PbGaAlTe₄ [#125]; LDA (remark: doubtful: it includes the strain energy of another functional's geometry); E_f: -0.33 eV per atom
InBiSb₂Se₂Te₄ [#6]; r2SCAN+D3(BJ); E_f: -0.28 eV per atom